First-principles data

At the transition-state theory on optB88-vdW//r2SCAN+rVV10 level, the reaction Co(CO)3(NO) → O* + C3CoNO3* at a full inhibitor layer of aniline (bound by aniline → C6H6N* + ½ H2; 4.5 per nm²) on TiN(100) (clean surface) (1.78 nm² surface unit cell, gas-phase pressure of 10 Pa) (remark: not checked against measurements; with estimated vibrations) shows a base-10 logarithm of the per-site net rate in s⁻¹ at 150 °C, assuming no competing reactions of -23.5, a base-10 logarithm of the per-site net rate in s⁻¹ at 250 °C, assuming no competing reactions of -19.5 and a base-10 logarithm of the per-site net rate in s⁻¹ at 350 °C, assuming no competing reactions of -16.7.
At the transition-state theory on HSE06-D3(BJ)//r2SCAN+rVV10 level, the reaction [C2H5O]* + Hf(NEtMe)4 → NEtMe* + [C2H5O]Hf(NEtMe)3 (Hf(NEtMe)4 = tetrakis(ethylmethylamido)hafnium) at a full inhibitor layer of ethanol (bound by EtOH + OH* → C2H5O* + H2O; 5.9 per nm²) on amorphous HfO2 with 6.7 OH per nm² (1.19 nm² cell, gas at 10 Pa) (remark: not checked against measurements; crowded by its periodic images; from a constrained structure, not a true saddle; one patch of a glass that a learned potential made; with estimated vibrations) shows a base-10 logarithm of the per-site net rate in s⁻¹ at 150 °C, assuming no competing reactions of -33.0, a base-10 logarithm of the per-site net rate in s⁻¹ at 250 °C, assuming no competing reactions of -28.1 and a base-10 logarithm of the per-site net rate in s⁻¹ at 350 °C, assuming no competing reactions of -24.7.
According to transition-state theory on rev-vdW-DF2//r2SCAN+rVV10, the reaction O-H* + Ru(EtCp)2 → O-Ru(EtCp)* + EtCpH (Ru(EtCp)2 = bis(ethylcyclopentadienyl)ruthenium) at a full inhibitor layer of phenol (bound by phenol + OH* → C6H5O* + H2O; 4.1 per nm²), less one molecule per cell, on amorphous SiO$_2$ with 4.1 OH per 100 Å² of surface (1.45 nm² surface unit cell, gas-phase pressure of 10 Pa) (remark: not checked against measurements; from a constrained structure, not a true saddle; one patch of a glass that a learned potential made; the final products' energy is unknown; the slab has a lower form; with estimated vibrations) has a base-10 logarithm of the per-site net rate in s⁻¹ at 150 °C, assuming no competing reactions of -67.2, a base-10 logarithm of the per-site net rate in s⁻¹ at 250 °C, assuming no competing reactions of -55.0 and a base-10 logarithm of the per-site net rate in s⁻¹ at 350 °C, assuming no competing reactions of -46.6.
At the transition-state theory on optB88-vdW//r2SCAN+rVV10 level, the reaction Hf(NMe2)4 → C8H23HfN4* + H* (by C-H scission; Hf(NMe2)4 = tetrakis(dimethylamido)hafnium) at a full inhibitor layer of octylphosphonic acid (bound by OctPO3H2 → PC8H18O3* + ½ H2; 5.4 per nm²) on clean W(110) surface (1.48 nm² surface unit cell, gas-phase pressure of 10 Pa) (remark: not checked against measurements; a surface atom is drawn up, over an unknown barrier; from a constrained structure, not a true saddle; its electronic state is in doubt; the final products' energy is unknown; with estimated vibrations) shows a base-10 logarithm of the per-site net rate in s⁻¹ at 150 °C, assuming no competing reactions of -152.5, a base-10 logarithm of the per-site net rate in s⁻¹ at 250 °C, assuming no competing reactions of -124.7 and a base-10 logarithm of the per-site net rate in s⁻¹ at 350 °C, assuming no competing reactions of -105.7.
At the transition-state theory on rev-vdW-DF2//r2SCAN+rVV10 level, the reaction Ru(tmm)(CO)3 → C7H5O3Ru* + H* (by C-H scission; Ru(tmm)(CO)3 = tricarbonyl(trimethylenemethane)ruthenium) at a full inhibitor layer of p-toluidine (bound by toluidine → C7H8N* + ½ H2; 1.9 per nm²) on clean Ru(0001) surface (1.57 nm² surface unit cell, gas-phase pressure of 10 Pa) (remark: not checked against measurements; no path to this product was searched; the inhibitors move aside, over an unknown barrier; with estimated vibrations) shows a base-10 logarithm of the per-site net rate in s⁻¹ at 150 °C, assuming no competing reactions of -12.0, a base-10 logarithm of the per-site net rate in s⁻¹ at 250 °C, assuming no competing reactions of -10.0 and a base-10 logarithm of the per-site net rate in s⁻¹ at 350 °C, assuming no competing reactions of -8.5.
According to transition-state theory on optB88-vdW//r2SCAN+rVV10, the reaction [C4H9S]* + Ru(dmpd)2 → dmpd* + [C4H9S]Ru(dmpd) (Ru(dmpd)2 = bis(2,4-dimethylpentadienyl)ruthenium) at a full inhibitor layer of butanethiol (bound by BuSH → C4H9S* + ½ H2; 6.1 per nm²) on clean Cu(111) surface (1.48 nm² surface unit cell, gas-phase pressure of 10 Pa) (remark: not checked against measurements; a surface atom is drawn up, over an unknown barrier; an inhibitor lifts off the surface, over an unknown barrier; from a constrained structure, not a true saddle; includes a rearrangement of the surface; the final products' energy is unknown; with estimated vibrations) has a base-10 logarithm of the per-site net rate in s⁻¹ at 150 °C, assuming no competing reactions of -30.2, a base-10 logarithm of the per-site net rate in s⁻¹ at 250 °C, assuming no competing reactions of -24.6 and a base-10 logarithm of the per-site net rate in s⁻¹ at 350 °C, assuming no competing reactions of -20.7.